| Formula | Symmetry | System | Functional | Remark | Result |
|---|---|---|---|---|---|
| α-aluminum(III) oxide | R-3c | platinum interstitial (Pt_i), spin-polarized, total moment 1 μB at charge state +3 and 0 μB at charge state +2 | HSE06 | the same atoms are lower as another defect; such values missed their lab check | Franck–Condon shift dFC in charge state +3, from the geometry of charge state +2 1.54 eV; Huang–Rhys factor in charge state +3, starting from the geometry of charge state +2 26; effective phonon energy ħΩ in charge state +3, along the +3/+2 configuration coordinate 50 meV; Franck–Condon shift dFC in charge state +2, from the geometry of charge state +3 1.68 eV; Huang–Rhys factor in charge state +2, starting from the geometry of charge state +3 29; effective phonon energy ħΩ in charge state +2, along the +3/+2 configuration coordinate 51 meV |
| elemental silicon-I | - | native silicon interstitial (Si_i), net magnetization 1 μB (q = +1), 0 μB (q = 0), metastable geometry for q = +1 | r2SCAN | one charge is never the lowest (negative U); such values missed their lab check | Franck–Condon shift dFC in charge state +1, from the geometry of charge state 0 0.64 eV; Franck–Condon shift dFC in charge state 0, from the geometry of charge state +1 0.13 eV |
| monoclinic HfO2 | P21/c | Lu on Hf's site next to Lu on Hf's site, net spin 1 μB at charge +1 and 0 μB at charge 0 | HISS | from an extrapolated curve; such values missed their lab check | Franck–Condon shift dFC in charge state +1, from the geometry of charge state 0 1.37 eV; Huang–Rhys factor in charge state +1, starting from the geometry of charge state 0 45 |